Task: estimate the PBEsol result for InAs [F-43m] (in biaxial tension in (100), equal strains in the plane, free along its normal) (remark: not checked against measurements).
Answer: theoretical strength σ_th under biaxial loading (first maximum of true stress vs. strain) 6.58 GPa and biaxial engineering strain at peak stress 15.5 %